Q: What does PBEsol give for a sheet of MnPSeS2 (remark: not the ground state; doubtful: the cell and its end members may not have kept one structure)?
A: The mixing enthalpy ΔH_mix with respect to MnPSe3 and MnPS3 in the same 2D structure is 4.768 meV per atom.